formula	case	method	remark	result
a-InGaZnO₄ (6.9 OH/nm²)	band of the bend of OH bonded to Ga (mixed with the bend of OH bonded to two Zn; one mode per cell) at the reacting site before the step O-H* + O-SiH2(NEt2)* → (O)2SiH2* + HNEt2 (earlier: SiH2(NEt2)2 binds at O-H and loses NEt2 as HNEt2), cell covering 1.2 square nanometres	r2SCAN+rVV10	not checked against measurements; one small patch, and a learned potential made the glass	IR intensity per cell from the dynamic dipole normal to the surface 5.6 km/mol
C occupying one Si site near the interface between (11̄00)-oriented 4H-SiC and its SiO₂ overlayer	1.3 Å into the 4H-SiC from interface 2, at a site bonded to 3 C + 1 O, Fermi level at the VBM of 4H-SiC, against graphite and Si	HISS	one site in one model; not checked against measurements	E_form(q = +1) 4.93 eV; E_form(q = 0) 5.00 eV; E_form(q = -1) 9.37 eV; E_form(q = -2) 13.43 eV
hydroxylated m-HfO₂(1̄11) with 2.3 terminal OH, 2.3 bridging OH and 2.3 H₂O per nm²	surface Hf atom (bonded to 6 O, and to Br of the adsorbate; 1.9 Å below the adsorbate-free surface's top heavy atom) beside reacted HBr (split into Br (on Hf) and H (on O)), areal coverage of 0.76 per square nanometer	HSE06 ΔSCF on r2SCAN+rVV10 geometries	its lab check passed, but had no case like this; other products may be lower; less sure for a transition metal in a compound	Hf 4f7/2 binding energy shift relative to the substrate peak 0.18 eV
H₃PO₄-assisted hydrolysis of the Si–O bond in the silicon oxynitride cluster model Si(NH₂)(OH)₂-OSiH₃ in aqueous solution	extra explicit waters: 3, etchant: 1 M, mechanism: associative	ωB97M-V/C-PCM//B3LYP-D4	this method missed its lab check; the change with temperature is unreliable; probably overstates the barrier, as another protonated group would leave first; rough, as its top isn't a saddle	log₁₀(k_TST/s⁻¹) per bond (80 °C, [etchant] = 1 M) 2.9; log₁₀(k_TST/s⁻¹) per bond (160 °C, [etchant] = 1 M) 4.3